Simulation summary

Crystal & Space group & Case & Functional & Result \\
\hline
LiGeNbO$_5$ & Pnma & neutral v$_\text{O}$ (site 1 of 4), supercell size: 32 atoms & DFT (PBE) & largest host-atom relaxation distance 0.416 Å \\
C15 HfNi$_2$ & Fd-3m & - & DFT (r2SCAN) & average DOS within approximately ±0.4 eV of the Fermi level 0.657 states/eV per atom \\
zinc-blende aluminum monophosphide & F-43m & neutral H$_\text{i}$, 54-atom supercell, P-rich conditions & PET-OMat-S (machine-learned potential) & energy of formation 1.24 eV \\
(010)-oriented BaNCSCl surface & P2$_1$/m & slab thickness = 7.0 Å & DFT (r2SCAN) & mean nearest-neighbor separation 1.969 Å; film thickness (nucleus to nucleus) 5.254 Å; min. internuclear distance 1.177 Å \\